Compound, Symmetry, Case, Method, Remark, Result
MoSe2, P21/m, -2.4% biaxial strain in the (001) plane, rev-vdW-DF2, -, strain energy 14.99 meV per atom; mean in-plane stress σ∥ (positive = tensile) -4.702 GPa
Fe₇Ni, Cmmm, +2.4% biaxial strain in the (001) plane, PBEsol, doubtful, strain energy 13.11 meV per atom
Hf2Zr2S7Se, P3m1, "+2% uniaxial strain along [0001], other dimensions held", MACE-MPA-0+D3(BJ) (machine-learned potential), -, strain energy 1.133 meV per atom; uniaxial stress σ (positive in tension) 0.751 GPa
AlGaSe₂, I4/mcm, +1% biaxial strain in the (001) plane, PBEsol, -, strain energy 0.803 meV per atom; mean in-plane stress σ∥ (positive = tensile) 0.655 GPa
Cu₂TaW₃, Cmmm, -3% uniaxial strain along [010], PET-MAD-S 1.6 (machine-learned potential), -, strain energy 10.72 meV per atom; uniaxial stress σ (positive in tension) -7.490 GPa
Al₂NdNi, Cmcm, "+2% uniaxial strain along [001], other dimensions held", PET-OMat-S (machine-learned potential), -, strain energy 3.093 meV per atom; uniaxial stress σ (positive in tension) 2.569 GPa
C₂₄H₁₈N₆, P1̄, "+2.4% biaxial strain in the (010) plane, other dimensions held", rVV10, -, strain energy 0.931 meV per atom; mean in-plane stress σ∥ (positive = tensile) 0.576 GPa
Lu5Se4S, I4/mmm, "-3% biaxial strain in the (001) plane, other dimensions held", r2SCAN, doubtful, strain energy 32.37 meV per atom
Re₃TaTi, Fmm2, -2.4% biaxial strain in the (001) plane, PET-MAD-S 1.6 (machine-learned potential), -, strain energy 19.74 meV per atom; mean in-plane stress σ∥ (positive = tensile) -9.136 GPa
RuIr8, I4/mmm, +3% uniaxial strain along [100], GFN1-xTB (tight binding), -, strain energy 11.06 meV per atom; uniaxial stress σ (positive in tension) 6.840 GPa
GeSSnTe, R3m, +3.6% shear strain between [11-20] and [0001], PBEsol, -, strain energy 3.867 meV per atom; τ 1.395 GPa
BaCu2O2, I41/amd, "+3% biaxial strain in the (110) plane, other dimensions held", PET-OMAD-S (machine-learned potential), -, strain energy 14.95 meV per atom; mean in-plane stress σ∥ (positive = tensile) 4.549 GPa